Calculated properties

gaseous MoCl(CO)3, name: tricarbonylchloromolybdenum / ωB97X-D3(BJ) / zero-point vibrational energy: 0.704 eV / lowest harmonic vibrational frequency: 29 1/cm / ω_max (harmonic): 2153 1/cm